With PBEsol at r²SCAN's lattice, we obtain for Mg substituting for Hf next to Si substituting for Hf in hafnia (Pca2_1) (charge -2, C1 symmetry, local vibrational mode: the highest of 2, mainly a stretch of O-Si) (remark: its lab check passed, but had no case like this; the structure may be metastable in r2SCAN) an ω_harm of 813 cm⁻¹.